DFT results

Ti8FeAg3 (P4/mmm) by DFT-r2SCAN -> average QTAIM charge of Ti 0.64 e, average QTAIM charge of Fe -1.53 e, average QTAIM charge of Ag -1.00 e
Ag2Ga5Al5 (C2/m) by DFT-r2SCAN -> average QTAIM charge of Ag -0.83 e, average QTAIM charge of Ga -0.38 e, average QTAIM charge of Al 0.72 e
CaRhAs2 (P4/nmm) by DFT-r2SCAN -> average QTAIM charge of Ca 1.41 e, average QTAIM charge of Rh -0.32 e, average QTAIM charge of As -0.54 e
Ba3AuIn2 (C2/c) by DFT-r2SCAN -> average QTAIM charge of Ba 1.14 e, average QTAIM charge of Au -1.34 e, average QTAIM charge of In -1.04 e